Calculated properties

crystal & symmetry & theory & result \\
\hline
Mg2Rh3Sn & Cmmm & r2SCAN & width of the hyperbolic region 0.00 eV; mean ε2 over 800–2500 nm (interband only, no Drude term) 25 \\
AlGaZn3 & C2/m & r2SCAN & formation energy per atom 0.1 eV per atom \\